Simulation summary

DFT (r2SCAN) predicts that Y₄C₅ (#55) has a formation energy per atom of -0.47 eV/atom.

Boltzmann equation in r2SCAN predicts that Th2SiH2S (P-3m1) (temperature: 300) has a κl,avg at room temperature (r²SCAN) of 13.2 W m⁻¹ K⁻¹, a κ_lat along the lowest-conductivity axis (T = 300 K, BTE, r²SCAN) of 9.41 W m⁻¹ K⁻¹, a r2SCAN Boltzmann-transport lattice thermal conductivity anisotropy (highest/lowest direction) at room temperature of 1.60, a mean fractional phonon linewidth at room temperature from r²SCAN Boltzmann transport calculations of 0.75 % and a Wigner coherence term as a fraction of the total lattice thermal conductivity at room temperature (r2SCAN, Boltzmann transport) of 0.34 %.

DFT (r2SCAN) predicts that the (20-21) surface of MgHf3B8 (P6/mmm) has a work function of 4.21 eV.

r2SCAN+U gives Cu₃ZnO₄ (#218) a shear modulus of 52 GPa and a Young's modulus of 142 GPa.

r2SCANh gives MnW₆O₁₂ (#148) a calculated minimum direct band gap of 1.98 eV, a calculated band gap including spin-orbit coupling of 1.89 eV and a density of 9.77 g/cm³.

r2SCAN+D4 gives GaSiAsSe (P-6m2) an atomic volume of 23.8 Å^3/atom.

DFT (r2SCAN) predicts that the (100) surface of Cu7Be6 (P4/m) has a work function of 4.77 eV.

DFT-PBEsol predicts that Ba₄Zn₄Sn₁₉ (#217) (temperature: 300) has a κL in the highest-conductivity direction (BTE, PBEsol, 300 K) of 0.44 W m⁻¹ K⁻¹, an average lattice thermal conductivity of the isotopically pure crystal at room temperature (BTE, PBEsol) of 0.44 W m⁻¹ K⁻¹, a τ_4ph⁻¹/τ_tot⁻¹ of heat-carrying modes (300 K, BTE, PBEsol) of 19.4 %, a Λ50 (PBEsol phonon BTE, 300 K) of 12.7 nm, a lattice thermal conductivity along the a axis at room temperature from the Boltzmann transport equation with the PBEsol functional of 0.44 W m⁻¹ K⁻¹ and a κph,b (300 K, PBEsol BTE) of 0.44 W m⁻¹ K⁻¹.

r2SCAN+U gives Pb₄Bi₃Fe₂Cr₃O₁₆ (#156) a magnetization M of 0.00 μB per atom.

DFT (r2SCAN) gives Mn₂FeN₃(110) surface (#139) a specific surface energy of 0.84 J/m^2.

DFT (r2SCAN) gives Au3Si2 (R-3c) a magnetization M of 0.00 μB per atom.

r2SCAN+U, with HSE06's ε∞ predicts that rhombohedral cuprous ferrite has a highest optical phonon frequency for q → 0 including the nonanalytic term of 706 cm^-1.

Boltzmann equation in PET-MAD, on a structure that the potential relaxed and DFT didn't gives Sn₂SeS (#26) (temperature: 300) a relative weight of the Wigner coherence term in κ_lat at room temperature (BTE with an ML interatomic potential) of 3.63 %, a τ_4ph⁻¹/τ_tot⁻¹ for heat-carrying phonons at room temperature (machine-learned potential, Boltzmann equation) of 11.7 %, a phonon mean-free-path at a normalised accumulated thermal conductivity of 0.5 at room temperature (Peierls–Boltzmann equation, ML interatomic potential) of 10.5 nm, a 300 K lattice thermal conductivity (LTC) along a from the Peierls–Boltzmann equation using a machine-learned potential of 3.55 W m⁻¹ K⁻¹, a lattice thermal conductivity along the b axis at room temperature from the Boltzmann transport equation with a machine-learning potential of 1.48 W m⁻¹ K⁻¹ and a c-axis κ_lat at room temperature from Boltzmann transport with a machine-learned force field of 0.81 W m⁻¹ K⁻¹.

hybrid DFT (HSE06) gives Cs₃CuSiTe₄ (#19) a magnetization M of 0.00 μB per atom.

DFT (r2SCAN) gives iron mononitride (FeN) (#216) a formation energy per atom of -0.14 eV/atom.

a learned potential, harmonic, on a structure that the potential relaxed and DFT didn't gives gallium vanadate (GaVO₄) (#19) a minimum optical mode frequency at Γ from a machine-learning force field (MLFF, imaginary modes negative) of -28 cm^-1, an ω_max(Γ) (MLIP, no LO-TO splitting) of 1002 cm^-1, a lowest cell-doubling zone-boundary phonon frequency (MLIP, imaginary modes shown as negative) of -23 cm^-1, a largest imaginary phonon frequency from a machine-learning potential (given as negative, 0 if none) of -28 cm^-1 and a MLIP maximum phonon frequency of 1022 cm^-1.

Boltzmann equation in PET-MAD, on a structure that the potential relaxed and DFT didn't gives MgZnO₂ (#115) (temperature: 300) a mean phonon thermal conductivity κph at room temperature from the Peierls-Boltzmann equation with a learned interatomic potential of 39.74 W m⁻¹ K⁻¹, a lattice contribution to the thermal conductivity at room temperature, maximum over all directions (Boltzmann transport, machine-learnt potential) of 43.81 W m⁻¹ K⁻¹, a min. principal κL (300 K, BTE, MLIP) of 31.61 W m⁻¹ K⁻¹, a κL anisotropy (max/min) at room temperature from the phonon BTE with an ML potential of 1.39, an isotropic average of κl at room temperature in the absence of isotopic disorder (MLFF-based Boltzmann transport calculation) of 43.27 W m⁻¹ K⁻¹ and a mean ratio of phonon linewidth to phonon frequency at room temperature from the Boltzmann equation with MLIP force constants of 0.85 %.

DFT (r2SCAN) predicts that ThIrSb (F-43m) has a density of 11.86 g/cm³, an E_hull (compound itself excluded from the hull) of -49 meV atom⁻¹ and a cohesion energy of 6.26 eV/atom.

DFT (r2SCAN) predicts that the (001) surface of FePd (P4/nmm) has a specific surface energy of 1.54 J/m^2.

DFT (r2SCAN) gives Li₂TaSbO₆ (#148) a calculated band gap of 3.78 eV.

Boltzmann equation in r2SCAN+U gives NiFeF4 (Cmmm) (temperature: 300) an average phonon linewidth-to-frequency ratio at room temperature from the Boltzmann transport equation with r2SCAN+U of 2.30 % and an off-diagonal share of the phonon thermal conductivity at room temperature in an r2SCAN+U BTE calculation of 3.00 %.

DFT (r2SCAN) gives NaCoPtO₄ (#74) an atomic volume of 11.2 Å^3/atom.

r2SCAN+U predicts that KTl₃Cu₄O₄ (#8) has a bulk modulus K of 28 GPa.

DFT (r2SCAN) gives Sc2PdSi3 (Pmmn) a magnetization M of 0.00 μB per atom.

hybrid DFT (HSE06) gives matlockite-type terbium oxychloride (remark: 4f levels left out) a calculated minimum direct band gap of 6.42 eV.

Boltzmann equation in PET-MAD, on a structure that the potential relaxed and DFT didn't predicts that YHfCON₃ (#164) (temperature: 300) has a relative weight of the Wigner coherence term in κ_lat at room temperature (BTE with an ML interatomic potential) of 8.19 %, a τ_4ph⁻¹/τ_tot⁻¹ for heat-carrying phonons at room temperature (machine-learned potential, Boltzmann equation) of 16.1 %, a phonon mean-free-path at a normalised accumulated thermal conductivity of 0.5 at room temperature (Peierls–Boltzmann equation, ML interatomic potential) of 16.2 nm, a 300 K lattice thermal conductivity (LTC) along a from the Peierls–Boltzmann equation using a machine-learned potential of 5.32 W m⁻¹ K⁻¹, a lattice thermal conductivity along the b axis at room temperature from the Boltzmann transport equation with a machine-learning potential of 5.32 W m⁻¹ K⁻¹ and a c-axis κ_lat at room temperature from Boltzmann transport with a machine-learned force field of 2.48 W m⁻¹ K⁻¹.

DFT (r2SCAN) predicts that the (112) surface of ThCr2Si2-type BaPd2As2 (I4/mmm) has a specific surface energy of 0.57 J/m^2.

strained cells' levels (r2SCAN, without spin-orbit coupling) predicts that Pb₄AsP₃ (#2) has a hole deformation potential of 1.3 eV.

DFT (r2SCAN) gives the (221) surface of Mo2C (Pn-3m) (remark: perhaps lowered by a distortion) a specific surface energy of 0.01 J/m^2.

DFT (r2SCAN) gives YTiN₂ (#166) a degree of current spin polarization (negative when minority-spin dominated) of 0.00 %, a smallest principal plasma frequency of 5.12 eV, a highest Drude plasma frequency along any direction of 5.64 eV, a product of bulk resistivity and electron mean free path of 11.3 10⁻¹⁶ Ω m², a best-axis ρλ product of 9.8 10⁻¹⁶ Ω m² and a worst-axis ρλ product of 12.1 10⁻¹⁶ Ω m².

Boltzmann equation in r2SCAN+U gives Na2NiSnO4 (P2/m) (remark: without scattering by spins) a r2SCAN+U Boltzmann-transport phonon thermal conductivity anisotropy factor (highest/lowest direction) at room temperature of 2.26, a κ_lat along the lowest-conductivity axis (T = 300 K, BTE, r²SCAN+U) of 5.70 W m⁻¹ K⁻¹ and an average lattice thermal conductivity at room temperature (r2SCAN+U) of 9.37 W m⁻¹ K⁻¹.

DFT (r2SCAN) gives Bi₂PtAuO₇(101) surface (#74) a specific surface energy of 0.67 J/m^2.